Computed values

Crystal & Symmetry & Theory & Remark & ΔH_mix relative to InAl2N3 (Cm) and ScAl2N3 (Cm) [meV per atom] \\
\hline
ScInAl4N6 & Cm & GGA-PBE & doubtful: it includes the strain energy of another functional's geometry & 0.773 \\